With HSE06, we obtain for CrMoPt6 in P-6m2 a density of states within about 0.4 eV of the Fermi level of 0.682 states/eV per atom, a spin polarisation near the Fermi level of 14.64 % and a largest spin moment on one atom of 3.529 μB. Calculations on YbCdGe in P31m with OFR2 yield a density of states within about 0.4 eV of the Fermi level of 0.129 states/eV per atom. Calculations on a neutral O interstitial in Ti2InS in R3m (28-atom cell) with r2SCAN+D3(BJ)-ATM yield a density of states within about 0.4 eV of the Fermi level of 0.639 states/eV per atom. With HSE06, we obtain for Mo substituting for vanadium (Mo_V) in Ta5VSn2 in P-4m2 (1/4 substitution) a density of states within about 0.4 eV of the Fermi level of 0.771 states/eV per atom. Calculations on a neutral Mg monovacancy (VMg) in C15b MgYNi4 (24 atoms/cell) with r2SCAN+rVV10 yield a density of states within about 0.4 eV of the Fermi level of 0.827 states/eV per atom. Calculations on Pt2AgSn4 in R-3m with HSE06 yield a density of states within about 0.4 eV of the Fermi level of 0.305 states/eV per atom. Calculations on Cd substituting for Au (CdAu) (site 1 of 3) in Ba4SrAu5 in P4/mmm (doped with 10% cadmium) with PBEsol yield a density of states within about 0.4 eV of the Fermi level of 0.726 states/eV per atom. Calculations on VMoSe3Te in Imm2 with rev-vdW-DF2 yield a density of states within about 0.4 eV of the Fermi level of 0.448 states/eV per atom, a spin polarisation near the Fermi level of -16.80 % and a largest spin moment on one atom of 0.807 μB.